First-principles data

| crystal | case | method | remark | result |
|---|---|---|---|---|
| gaseous GaMe2(CH2tBu)⁺ | doublet, cation of: dimethyl(neopentyl)gallium | ωB97X-D3(BJ) | - | min. Ga-C distance (centre to ligand) 1.930 Å; longest Ga–C distance from the central atom to a ligand 2.282 Å; θ_min(C–Ga–C) 104 degrees; largest C–Ga–C bond angle 149 degrees |
| gaseous GaMe2(iBu)⁻ | doublet, anion of: isobutyldimethylgallium | ωB97X-D3(BJ) | the ion is at best metastable | min. Ga-C distance (centre to ligand) 2.039 Å; longest Ga–C distance from the central atom to a ligand 2.048 Å; θ_min(C–Ga–C) 110 degrees; largest C–Ga–C bond angle 112 degrees |
| gaseous GaMe(tBu)⁻ | singlet, anion of: (tert-butyl)(methyl)gallium | ωB97X-D3(BJ) | - | min. Ga-C distance (centre to ligand) 2.093 Å; longest Ga–C distance from the central atom to a ligand 2.128 Å; angle between two Ga–C bonds 98 degrees |
| gaseous Ga(MeCp) | name: (methylcyclopentadienyl)gallium | ωB97X-D3(BJ) | - | min. Ga-C distance (centre to ligand) 2.392 Å; longest Ga–C distance from the central atom to a ligand 2.407 Å |
| gaseous GaMe(OMe)2⁺ | doublet, rearranged, cation of: dimethoxo(methyl)gallium | ωB97X-D3(BJ) | - | Ga-C distance (min.) 1.912 Å; Ga-O distance (min.) 1.756 Å |
| gaseous GaMe2(OCH2CF3)⁺ | doublet, cation of: dimethyl(2,2,2-trifluoroethoxo)gallium | ωB97X-D3(BJ) | - | min. Ga-C distance (centre to ligand) 1.932 Å; longest Ga–C distance from the central atom to a ligand 2.252 Å; Ga–O separation 1.767 Å; angle between two Ga–C bonds 105 degrees; smallest carbon–gallium–oxygen angle 101 degrees; widest angle at gallium between Ga–C and Ga–O bonds 149 degrees |
| gaseous [GaMe2(vinyl)]2 | - | PBE0-D3(BJ) | - | shortest Ga-C distance, centre to ligand 1.964 Å; longest Ga–C coordination distance at the Ga center 2.175 Å; IAO partial charge of the central Ga atom 0.80 e; QTAIM charge on the central Ga 1.32 e; distance between the two central atoms 2.634 Å |